EAM (force field) gives PdPtTa8 (P-1) a mean atomic volume of 17.8 Å³ per atom.